First-principles data

compound, symmetry, system, functional, remark, result, experiment
TaW3Mo4, Pmmm, -, DFT (PBEsol), -, volume 16 Å³ per atom, -
ScZrV2Bi2, I4mm, -, HSE12s, -, computed band gap 0.0 eV, -
Fe5Ru, Cmmm, -, r2SCAN meta-GGA, without LO-TO splitting, highest zone-center phonon 301 cm⁻¹, -
NiLi7, Fm-3m, -, PET-OMat-S (machine-learned potential), -, lowest optical phonon at the zone centre (negative if imaginary) 94.60 cm⁻¹, -
TiAg, Pmma, +2.4% biaxial strain in the (010) plane, r2SCAN meta-GGA, -, "density of states within about 0.2 eV of the Fermi level 0.707 states/eV per atom; mean Fermi velocity 3.963 10⁵ m/s; spin polarisation near the Fermi level 4.39 %; largest spin moment on one atom 1.188 μB; mean in-plane stress, positive in tension 4.282 GPa", -
B2 VRu, Pm-3m, under biaxial strain of +1% in the (110) plane, HSE06 hybrid DFT, -, "density of states within about 0.2 eV of the Fermi level 1.172 states/eV per atom; mean Fermi velocity 4.014 10⁵ m/s; energy relative to the unstrained cell 1.057 meV/atom; mean in-plane stress, positive in tension 2.327 GPa", -
Ag2HgSiS2Se2, Fmm2, -, HSE06 hybrid DFT, -, computed smallest direct gap 1.317 eV, -
In2Ga2TiN5, R3m, -, rev-vdW-DF2, -, computed band gap 0.0 eV, -
GeSb2Se4, R-3m, pressurized to 1 GPa, DFT-LDA, without LO-TO splitting, highest zone-center phonon 213 cm⁻¹, -
Y6PdPtAg4, I4/mmm, -, BEEF-vdW, -, density of states within about 0.4 eV of the Fermi level 0.802 states/eV per atom; highest zone-centre vibration of the computed cell 162.6 cm⁻¹; energy of mixing from Y3PdAg2 and Y3PtAg2 in the P4/mmm structure -2.134 meV/atom, -
BaAgAuF6, C2, -, r2SCAN meta-GGA, -, shortest distance from Ag to its first shell of neighbours 2.151 Å; longest distance from Ag to its first shell of neighbours 2.403 Å, -
α-lithium oxide, -, "uniaxial strain ∥ [001]: +4.5%, transverse dimensions constant", DFT (PBEsol), -, static dielectric constant 8, "unstrained Li2O (Fm-3m): static permittivity = 8.8 (polycrystal, 298 K)"
ScMnCuPt, F-43m, -, rMS-RPBEl, -, formation energy -0.6 eV per atom, -
Au3In, Pm-3m, -, r2SCAN meta-GGA, -, density 15.89 g/cm³; mean distance to the nearest neighbour 2.965 Å; lattice constant a 4.194 Å; mean distance from the Au site to its 12 nearest neighbours 2.965 Å, -
K2PtS2, Cmc21, pressurized to 2 GPa, DFT (PBEsol), -, lowest optical phonon at the zone centre (negative if imaginary) 23.30 cm⁻¹; mean electronic relative permittivity 5.516; long-wavelength refractive index (mean over directions) 2.349, -
ZnPb2Sn2Te5, Imm2, -, SevenNet-l3i5 (machine-learned potential), without LO-TO splitting, highest zone-center phonon 124 cm⁻¹, -